Hf1 Mg1 Rh2 (space group No. 123) | DFT (r2SCAN) | bulk modulus B: 153 GPa
BaPt2Se3 (space group P41212) | r2SCAN+SOC | valence-band spin splitting: 16 meV | coefficient α of the SOC-induced valence-band spin splitting: 0.15 eV Å | conduction-electron spin splitting: 16 meV
Au1 La4 (space group No. 87) | DFT (r2SCAN) (remark: metallic, and in good metals electrons carry most of the heat) | B/G ratio: 1.94 | longitudinal sound velocity: 2.55 km s⁻¹ | transverse speed of sound: 1.41 km s⁻¹ | mean sound velocity vm: 1.57 km s⁻¹ | θD: 145 K | minimal lattice thermal conductivity (k_min): 0.29 W/m·K; vs measured: Au1 La4 (amorphous, metallic glass): Debye temperature 96 K
Br5 H1 Np1 (space group No. 15) | r2SCAN+rVV10 | Np magnetic moment: 2.95 μB